DFT results

Calculations on CuHfSn2 (space group No. 129) with DFT (r2SCAN) yield a reflectance trough wavelength of 460 nm and a reflectivity at the bottom of the spectral dip of 51 %.

Calculations on Ba3PdAs4 (space group Immm) with r2SCAN+rVV10 yield a reflectance trough wavelength of 400 nm and a reflectivity at the bottom of the spectral dip of 36 %.

Calculations on Sc2TiNbN4 (space group P2/m) with DFT (r2SCAN) yield a reflectance trough wavelength of 400 nm and a reflectivity at the bottom of the spectral dip of 16 %.

Calculations on MoPdTi2 (space group No. 225) with DFT (r2SCAN) yield a reflectance trough wavelength of 600 nm and a reflectivity at the bottom of the spectral dip of 54 %.

Calculations on HfAsS (space group Immm) with DFT (r2SCAN) yield a reflectance trough wavelength of 400 nm and a reflectivity at the bottom of the spectral dip of 39 %.

With DFT (r2SCAN), we obtain for As2La (space group No. 141) a reflectance trough wavelength of 480 nm and a reflectivity at the bottom of the spectral dip of 43 %.

Calculations on SbTe3Y4 (space group No. 221) with r2SCAN+rVV10 yield a reflectance trough wavelength of 660 nm and a reflectivity at the bottom of the spectral dip of 17 %.

Calculations on W2Ni3Ir4 (space group C2/m) with DFT (r2SCAN) yield a reflectance trough wavelength of 550 nm and a reflectivity at the bottom of the spectral dip of 58 %.

With DFT (r2SCAN), we obtain for Ba2GaZn3 (space group No. 8) a reflectance trough wavelength of 500 nm and a reflectivity at the bottom of the spectral dip of 46 %.

Calculations on cubic Laves phase Al2Pu with DFT (r2SCAN) yield a reflectance trough wavelength of 510 nm and a reflectivity at the bottom of the spectral dip of 50 %.

Calculations on GaRh2Ti (space group No. 225) with DFT (r2SCAN) yield a reflectance trough wavelength of 490 nm and a reflectivity at the bottom of the spectral dip of 41 %.

Calculations on CuGa3Si2Y3 (space group No. 189) with DFT (r2SCAN) yield a reflectance trough wavelength of 500 nm and a reflectivity at the bottom of the spectral dip of 51 %.